crystal, symmetry, system, method, remark, A_iso(¹⁷⁷Hf) [MHz], dipolar ¹⁷⁷Hf hyperfine coupling constant T (A∥ = a_iso + 2T) [MHz]
HfO2 (hafnium oxide), "Pca21, No. 29", "tantalum-zirconium pair (Ta_Hf–Zr_Hf), charge -1, spin 1, about C1 symmetry, nucleus: Hf with 7 O at 2.05 to 2.22 Å, 3.46 Å from the atom with the most spin", PBEsol on HSE06 geometries, hardly checked against measurements for such a metal; the electron may be partly the host's own; the isotropic part lacks core polarization, 11.3, -0.39